First-principles data

Calculations on Ca3Pd2Ag3 (space group P-62m) with r2SCAN yield an imaginary dielectric function ε2 (interband only) at 0.5 eV of 36, an imaginary dielectric function ε2 (interband only) at 0.75 eV of 22, an imaginary dielectric function ε2 (interband only) at 1 eV of 17, an imaginary dielectric function ε2 (interband only) at 1.25 eV of 14, an imaginary dielectric function ε2 (interband only) at 1.5 eV of 13 and an imaginary dielectric function ε2 (interband only) at 2 eV of 12.
Calculations on Cu5AuAl2 (space group Pbam) with r2SCAN yield an imaginary dielectric function ε2 (interband only) at 0.5 eV of 50, an imaginary dielectric function ε2 (interband only) at 0.75 eV of 12, an imaginary dielectric function ε2 (interband only) at 1 eV of 5.5, an imaginary dielectric function ε2 (interband only) at 1.25 eV of 3.3, an imaginary dielectric function ε2 (interband only) at 1.5 eV of 2.4 and an imaginary dielectric function ε2 (interband only) at 2 eV of 4.5.
Calculations on CoTaTe2 (space group P21/c) with r2SCAN+rVV10 yield an imaginary dielectric function ε2 (interband only) at 3 eV of 12 and an imaginary dielectric function ε2 (interband only) at 5 eV of 9.6.
Calculations on BaPdGe2 (space group R-3m) with r2SCAN yield an imaginary dielectric function ε2 (interband only) at 0.5 eV of 17, an imaginary dielectric function ε2 (interband only) at 0.75 eV of 18, an imaginary dielectric function ε2 (interband only) at 1 eV of 23, an imaginary dielectric function ε2 (interband only) at 1.25 eV of 19, an imaginary dielectric function ε2 (interband only) at 1.5 eV of 17 and an imaginary dielectric function ε2 (interband only) at 2 eV of 12.
With r2SCAN, we obtain for TiPd4In3 (space group P4/mmm) an imaginary dielectric function ε2 (interband only) at 3 eV of 12 and an imaginary dielectric function ε2 (interband only) at 5 eV of 8.8.
Calculations on Y8SiTe4Se3 (space group R-3m) with r2SCAN+rVV10 yield an imaginary dielectric function ε2 (interband only) at 3 eV of 5.0 and an imaginary dielectric function ε2 (interband only) at 5 eV of 8.6.
Calculations on Sr2Cu5Au12 (space group R-3m) with r2SCAN yield an imaginary dielectric function ε2 (interband only) at 3 eV of 8.7 and an imaginary dielectric function ε2 (interband only) at 5 eV of 4.4.
Calculations on Ba2Pd3AgGe4 (space group P-4m2) with r2SCAN yield an imaginary dielectric function ε2 (interband only) at 0.5 eV of 66, an imaginary dielectric function ε2 (interband only) at 0.75 eV of 46, an imaginary dielectric function ε2 (interband only) at 1 eV of 32, an imaginary dielectric function ε2 (interband only) at 1.25 eV of 21, an imaginary dielectric function ε2 (interband only) at 1.5 eV of 22 and an imaginary dielectric function ε2 (interband only) at 2 eV of 11.
With r2SCAN, we obtain for Ni3Zn2Ga (space group P4/mmm) an imaginary dielectric function ε2 (interband only) at 0.5 eV of 50, an imaginary dielectric function ε2 (interband only) at 0.75 eV of 21, an imaginary dielectric function ε2 (interband only) at 1 eV of 16, an imaginary dielectric function ε2 (interband only) at 1.25 eV of 15, an imaginary dielectric function ε2 (interband only) at 1.5 eV of 15 and an imaginary dielectric function ε2 (interband only) at 2 eV of 12.
Calculations on Ca2RhPtZn (space group Imm2) with r2SCAN yield an imaginary dielectric function ε2 (interband only) at 0.5 eV of 33, an imaginary dielectric function ε2 (interband only) at 0.75 eV of 29, an imaginary dielectric function ε2 (interband only) at 1 eV of 19, an imaginary dielectric function ε2 (interband only) at 1.25 eV of 15, an imaginary dielectric function ε2 (interband only) at 1.5 eV of 16 and an imaginary dielectric function ε2 (interband only) at 2 eV of 12.
With r2SCAN, we obtain for Sc3InS (space group Pm-3m) an imaginary dielectric function ε2 (interband only) at 3 eV of 10 and an imaginary dielectric function ε2 (interband only) at 5 eV of 7.2.
Calculations on TaWS4 (space group Amm2) with r2SCAN+rVV10 yield an imaginary dielectric function ε2 (interband only) at 0.5 eV of 26, an imaginary dielectric function ε2 (interband only) at 0.75 eV of 9.3, an imaginary dielectric function ε2 (interband only) at 1 eV of 4.3, an imaginary dielectric function ε2 (interband only) at 1.25 eV of 1.1, an imaginary dielectric function ε2 (interband only) at 1.5 eV of 0.51 and an imaginary dielectric function ε2 (interband only) at 2 eV of 0.51.
With r2SCAN, we obtain for TiCu4Au (space group F-43m) an imaginary dielectric function ε2 (interband only) at 0.5 eV of 46, an imaginary dielectric function ε2 (interband only) at 0.75 eV of 79, an imaginary dielectric function ε2 (interband only) at 1 eV of 47, an imaginary dielectric function ε2 (interband only) at 1.25 eV of 42, an imaginary dielectric function ε2 (interband only) at 1.5 eV of 25 and an imaginary dielectric function ε2 (interband only) at 2 eV of 24.
Calculations on Hf3Cu4Ge4 (space group Immm) with r2SCAN yield an imaginary dielectric function ε2 (interband only) at 3 eV of 21 and an imaginary dielectric function ε2 (interband only) at 5 eV of 11.
With r2SCAN, we obtain for YScNb2Ge2 (space group P4mm) an imaginary dielectric function ε2 (interband only) at 0.5 eV of 25, an imaginary dielectric function ε2 (interband only) at 0.75 eV of 17, an imaginary dielectric function ε2 (interband only) at 1 eV of 16, an imaginary dielectric function ε2 (interband only) at 1.25 eV of 19, an imaginary dielectric function ε2 (interband only) at 1.5 eV of 22 and an imaginary dielectric function ε2 (interband only) at 2 eV of 19.
With r2SCAN, we obtain for Ag8In (space group I4/mmm) an imaginary dielectric function ε2 (interband only) at 3 eV of 3.6 and an imaginary dielectric function ε2 (interband only) at 5 eV of 3.6.